r2SCAN on r2SCAN+rVV10 geometries run on α-cristobalite SiO₂(101) surface with 4.9 single silanol groups per nm², surface O atom (bonded to H and Si, and to Al of the adsorbate; level with the adsorbate-free surface's top heavy atom) beside intact adsorbed Al(OiPr)3, coverage 0.61 per nm² finished: net Bader charge of the oxygen atom in the ground state = -1.55 e, Bader charge on O in the core-hole state, including the charge of the hole = -1.08 e
r2SCAN on r2SCAN+rVV10 geometries run on surface-hydroxylated m-HfO₂(-111) (2.3 OH_t and 2.3 OH_br per nm²), O atom (bonded to Mo) of intact adsorbed MoO2Cl2, coverage 0.76 per nm² finished: net Bader charge of the oxygen atom in the ground state = -0.72 e, Bader charge on O in the core-hole state, including the charge of the hole = -0.49 e, core-hole-induced increase in the adsorbate's Bader electron count (overestimates CT) = 0.34